{"compound": "In2PBi", "space_group": "I-42d, #122", "system": "V_Bi^{0}, 32-atom simulation cell", "method": "PBEsol", "computed gap between filled and empty levels [eV]": 0.000}